compound, symmetry, case, functional, remark, result
interstitial Re in amorphous Ru50Zr50, -, "relaxed from the largest voids, mean over sites", DFT-r2SCAN, not checked against measurements; a learned potential made the glass, E_sol vs. bulk Re 0.82 eV; E_sol at the TS of the minimum-barrier hop (vs. bulk Re) 1.86 eV
MoSi2, "I4/mmm, no. 139", "Re-on-Mo substitution, rich limits set by the pure elements or spontaneous vacancies, ignoring other compounds", RPBE on r2SCAN geometries, not checked against measurements; may not be converged with the cell's size, heat of solution of bulk rhenium at the Mo-rich limit 0.35 eV; heat of solution of bulk rhenium at the Si-rich limit -1.03 eV
MoN, Pnma, "Br trapped at a vacancy of Mo, Br next to 5 Mo and 6 N, host N displaced off the lattice sites, including the vacancy's formation, Br taken from Br2 gas, removed Mo referred to the pure element", r2SCAN+rVV10 on rescaled r2SCAN geometries, "not checked against measurements; the defect's cell may have distorted, which slightly raises its energy; the small cell strains the trapped impurity, raising its energy", solution energy without ZPE correction 6.50 eV; dissolution energy with r2SCAN zero-point correction 6.53 eV